Simulation summary

LAK on r2SCAN geometries gives an O atom (bonded to 1 In and 3 Zn; 2.94 Å from the defect) at an O vacancy holding one H (charge -1; as H on metal; the missing O was bonded to 1 Ga and 3 Zn; nearest metals Zn at 1.4 Å, Zn at 1.4 Å, Zn at 1.6 Å, Zn at 3.4 Å and Zn at 3.4 Å) in a-In–Ga–Zn–O with cation ratio In:Ga:Zn = 1:3:6 (remark: such values missed their lab check; a learned potential made the glass; metals trap two of the electrons, and in HSE06 such forms are almost never as stable as charge +1) a quadrupole coupling C_Q of ¹⁷O of -1.68 MHz. r2SCAN with semicore states predicts that an O atom (bonded to 1 In, 1 Ga and 1 Zn at 1.79 to 2.05 Å) in amorphous InGaZnO4 (cooled at 3 K/ps) (defect-free, quenched sample 2) (remark: such values missed their lab check; a learned potential made the glass) has a quadrupole coupling C_Q of ¹⁷O of 4.49 MHz. LAK on r2SCAN geometries gives an O atom (bonded to 4 Ga; 3.27 Å from the defect) at an O vacancy (charge +2; the missing O was bonded to 3 Ga; nearest metals Ga at 1.7 Å, Ga at 2.0 Å, Ga at 2.0 Å, Ga at 3.0 Å and Ga at 3.5 Å) in amorphous Ga2O3 (remark: such values missed their lab check; a learned potential made the glass; includes a lasting rearrangement of the glass) a quadrupole coupling C_Q of ¹⁷O of 3.36 MHz. HSE06 on r2SCAN geometries predicts that an O atom (bonded to 2 In, 1 Ga and 1 Zn; 2.27 Å from the defect) at interstitial H (charge +1; as a hydroxyl; nearest metals Ga at 2.3 Å, Zn at 2.4 Å, Ga at 2.5 Å, Ga at 2.9 Å and In at 3.3 Å) in amorphous In-Ga-Zn oxide (In:Ga:Zn = 2:1:2) (remark: such values missed their lab check; a learned potential made the glass; includes a lasting rearrangement of the glass) has a quadrupole coupling C_Q of ¹⁷O of -2.45 MHz. LAK on r2SCAN geometries predicts that an O atom (bonded to 2 In and 2 Zn; 3.39 Å from the defect) at an O vacancy holding one H (charge -1; as H on metal; the missing O was bonded to 2 In, 1 Ga and 1 Zn; nearest metals Ga at 2.1 Å, In at 2.1 Å, Zn at 2.4 Å, In at 2.5 Å and In at 3.6 Å) in amorphous In-Ga-Zn oxide (In:Ga:Zn = 3:2:1) (remark: such values missed their lab check; a learned potential made the glass; metals trap two of the electrons, and in HSE06 such forms are almost never as stable as charge +1; includes a lasting rearrangement of the glass; the sign means little, as η is near 1) has a quadrupole coupling C_Q of ¹⁷O of 1.38 MHz. LAK on r2SCAN geometries gives an O atom (bonded to 2 In and 1 Ga; 3.73 Å from the defect) at interstitial H (charge +1; as a hydroxyl; nearest metals Ga at 2.3 Å, Ga at 2.5 Å, Zn at 2.6 Å, In at 2.7 Å and Zn at 3.2 Å) in a-In–Ga–Zn–O with cation ratio In:Ga:Zn = 2:2:1 (remark: such values missed their lab check; a learned potential made the glass) a quadrupole coupling C_Q of ¹⁷O of 3.19 MHz. LAK on r2SCAN geometries predicts that an O atom (bonded to 1 In and 2 Ga; 3.37 Å from the defect) at an O vacancy holding two H (charge 0; as two H on metals; the missing O was bonded to 1 In and 2 Ga; nearest metals Ga at 1.9 Å, In at 2.4 Å, In at 3.1 Å, Ga at 3.3 Å and Ga at 3.4 Å) in indium gallium oxide (amorphous, 1 In per 2 Ga) (remark: such values missed their lab check; a learned potential made the glass; includes a lasting rearrangement of the glass) has a quadrupole coupling C_Q of ¹⁷O of -4.07 MHz. LAK on r2SCAN geometries predicts that an O atom (bonded to 3 In and 1 Zn; 3.26 Å from the defect) at an O vacancy holding one H (charge +1; as H on metal; the missing O was bonded to 3 In; nearest metals In at 2.0 Å, In at 2.1 Å, In at 2.8 Å, In at 3.3 Å and In at 3.7 Å) in amorphous In-Zn oxide (In:Zn = 2:1) (remark: such values missed their lab check; a learned potential made the glass; the sign means little, as η is near 1) has a quadrupole coupling C_Q of ¹⁷O of 2.79 MHz. r²SCAN gives an O atom (bonded to 2 In and 1 Ga; 3.74 Å from the defect) at interstitial H (charge -1; as H on metal; nearest metals Ga at 1.9 Å, In at 2.0 Å, Zn at 2.5 Å, In at 3.0 Å and In at 3.1 Å) in amorphous In-Ga-Zn oxide (In:Ga:Zn = 2:1:1) (remark: such values missed their lab check; a learned potential made the glass; usually not the lowest form at this charge) a quadrupole coupling C_Q of ¹⁷O of 4.17 MHz and a field-gradient asymmetry η of 0.50. r²SCAN predicts that an O atom (bonded to 1 In and 3 Zn; 3.55 Å from the defect) at an O vacancy holding two H (charge +2; as one H on metal and a hydroxyl; the missing O was bonded to 1 In and 3 Zn; nearest metals Zn at 1.9 Å, Zn at 2.2 Å, In at 2.3 Å, Zn at 2.8 Å and Zn at 3.1 Å) in indium zinc oxide (amorphous, 1 In per 5 Zn) (remark: such values missed their lab check; a learned potential made the glass; the sign means little, as η is near 1) has a quadrupole coupling C_Q of ¹⁷O of 2.74 MHz and a field-gradient asymmetry η of 0.97. r²SCAN gives an O atom (of a hydroxyl; neighbours Zn at 2.01 Å (which has 4 O), Zn at 2.02 Å (4 O), Zn at 2.04 Å (4 O); H at 0.979 Å; 0.98 Å from the defect) at interstitial H (charge +1; as a hydroxyl; nearest metals Zn at 2.5 Å, Zn at 2.5 Å, In at 2.7 Å, Zn at 2.7 Å and In at 3.0 Å) in a-In–Ga–Zn–O with cation ratio In:Ga:Zn = 2:1:3 (remark: such values missed their lab check; a learned potential made the glass) a quadrupole coupling C_Q of ¹⁷O of -5.57 MHz and a field-gradient asymmetry η of 0.51. r²SCAN gives an O atom (bonded to 2 In and 2 Zn; 3.16 Å from the defect) at an O vacancy holding one H (charge +1; as H on metal; the missing O was bonded to 1 In and 3 Zn; nearest metals Zn at 1.9 Å, Zn at 1.9 Å, Zn at 2.5 Å, In at 2.7 Å and In at 3.3 Å) in amorphous In-Zn oxide (In:Zn = 1:3) (remark: such values missed their lab check; a learned potential made the glass; the structure isn't a minimum in HSE06; the sign means little, as η is near 1) a quadrupole coupling C_Q of ¹⁷O of 1.66 MHz and a field-gradient asymmetry η of 0.98. HSE06 on r2SCAN geometries gives an O atom (bonded to 3 Zn; 3.20 Å from the defect) at an O vacancy holding one H (charge -1; as H on metal; the missing O was bonded to 2 Ga and 2 Zn; nearest metals Ga at 1.5 Å, Ga at 1.6 Å, Zn at 1.9 Å, Zn at 2.4 Å and Zn at 2.9 Å) in amorphous Ga-Zn oxide (Ga:Zn = 1:1) (remark: such values missed their lab check; a learned potential made the glass; metals trap two of the electrons, and in HSE06 such forms are almost never as stable as charge +1) a quadrupole coupling C_Q of ¹⁷O of 4.49 MHz. HSE06 on r2SCAN geometries gives an O atom (bonded to 4 In; 3.27 Å from the defect) at an O vacancy holding one H (charge +1; as H on metal; the missing O was bonded to 3 In; nearest metals In at 1.9 Å, In at 2.0 Å, In at 2.9 Å, In at 3.6 Å and In at 3.7 Å) in amorphous In2O3 (remark: such values missed their lab check; a learned potential made the glass; the sign means little, as η is near 1) a quadrupole coupling C_Q of ¹⁷O of -1.93 MHz. LAK on r2SCAN geometries gives an O atom (bonded to 1 In, 1 Ga and 1 Zn; 3.94 Å from the defect) at interstitial H (charge +1; as a hydroxyl; nearest metals Zn at 2.3 Å, Zn at 2.4 Å, In at 2.7 Å, In at 2.8 Å and Ga at 2.9 Å) in amorphous In-Ga-Zn oxide (In:Ga:Zn = 4:2:3) (remark: such values missed their lab check; a learned potential made the glass; the structure isn't a minimum in HSE06; includes a lasting rearrangement of the glass) a quadrupole coupling C_Q of ¹⁷O of 4.14 MHz. HSE06 on r2SCAN geometries predicts that an O atom (bonded to 1 In, 1 Ga and 2 Zn at 1.97 to 2.24 Å) in amorphous In-Ga-Zn oxide (In:Ga:Zn = 3:1:2) (defect-free, quenched sample 5) (remark: such values missed their lab check; a learned potential made the glass) has a quadrupole coupling C_Q of ¹⁷O of 2.84 MHz. LAK on r2SCAN geometries gives an O atom (bonded to 4 In at 2.16 to 2.27 Å) in a-In–Ga–Zn–O with cation ratio In:Ga:Zn = 10:1:1 (melt-quench model no. 3, without defects) (remark: such values missed their lab check; a learned potential made the glass) a quadrupole coupling C_Q of ¹⁷O of -2.05 MHz. r²SCAN predicts that an O atom (bonded to 3 Ga; 2.63 Å from the defect) at interstitial H (charge +1; as a hydroxyl; nearest metals Ga at 2.4 Å, Ga at 2.6 Å, In at 2.7 Å, Ga at 2.9 Å and Ga at 3.6 Å) in amorphous In-Ga oxide (In:Ga = 1:5) (remark: such values missed their lab check; a learned potential made the glass) has a quadrupole coupling C_Q of ¹⁷O of 4.35 MHz and a field-gradient asymmetry η of 0.25. LAK on r2SCAN geometries predicts that an O atom (bonded to 3 In and 1 Ga; 3.46 Å from the defect) at an O vacancy holding two H (charge 0; as two H on metals; the missing O was bonded to 2 In and 2 Ga; nearest metals Ga at 2.1 Å, In at 2.1 Å, Ga at 2.2 Å, In at 2.5 Å and Ga at 3.3 Å) in indium gallium oxide (amorphous, 3 In per 1 Ga) (remark: such values missed their lab check; a learned potential made the glass) has a quadrupole coupling C_Q of ¹⁷O of 1.07 MHz. LAK on r2SCAN geometries predicts that an O atom (bonded to 2 In and 2 Zn; 3.74 Å from the defect) at an O vacancy holding two H (charge +2; as one H on metal and a hydroxyl; the missing O was bonded to 2 In and 1 Ga; nearest metals Ga at 1.7 Å, In at 2.1 Å, Zn at 3.2 Å, In at 3.3 Å and Zn at 3.4 Å) in a-In–Ga–Zn–O with cation ratio In:Ga:Zn = 5:1:6 (remark: such values missed their lab check; a learned potential made the glass) has a quadrupole coupling C_Q of ¹⁷O of 1.75 MHz. r²SCAN predicts that an O atom (bonded to 2 In and 2 Zn; 3.12 Å from the defect) at an O vacancy holding one H (charge +1; as H on metal; the missing O was bonded to 2 In and 1 Zn; nearest metals In at 2.0 Å, Zn at 2.1 Å, In at 2.2 Å, In at 3.1 Å and Zn at 3.7 Å) in amorphous In-Zn oxide (In:Zn = 1:1) (remark: such values missed their lab check; a learned potential made the glass) has a quadrupole coupling C_Q of ¹⁷O of 1.22 MHz and a field-gradient asymmetry η of 0.82. r2SCAN with semicore states gives an O atom (bonded to 2 In and 1 Ga at 1.85 to 2.15 Å) (the higher in coupling of 2 such) in indium gallium oxide (amorphous, 1 In per 1 Ga) (melt-quench model no. 4, without defects) (remark: such values missed their lab check; a learned potential made the glass) a quadrupole coupling C_Q of ¹⁷O of 5.23 MHz. r²SCAN predicts that an O atom (bonded to 1 In and 2 Ga; 3.60 Å from the defect) at interstitial H (charge -1; as a hydroxyl; nearest metals In at 2.7 Å, In at 2.7 Å, In at 3.0 Å, In at 3.3 Å and In at 3.5 Å) in a-In–Ga–Zn–O with cation ratio In:Ga:Zn = 3:1:1 (remark: such values missed their lab check; a learned potential made the glass; it may ionize in a larger cell; metals trap two of the electrons, and in HSE06 such forms are almost never as stable as charge +1) has a quadrupole coupling C_Q of ¹⁷O of 4.67 MHz and a field-gradient asymmetry η of 0.52. HSE06 on r2SCAN geometries predicts that an O atom (bonded to 2 In and 1 Ga; 3.14 Å from the defect) at an O vacancy holding one H (charge +1; as H on metal; the missing O was bonded to 3 In and 1 Zn; nearest metals In at 1.9 Å, In at 2.5 Å, In at 2.5 Å, Zn at 2.6 Å and In at 3.3 Å) in a-In–Ga–Zn–O with cation ratio In:Ga:Zn = 5:1:3 (remark: such values missed their lab check; a learned potential made the glass; includes a lasting rearrangement of the glass) has a quadrupole coupling C_Q of ¹⁷O of 5.28 MHz.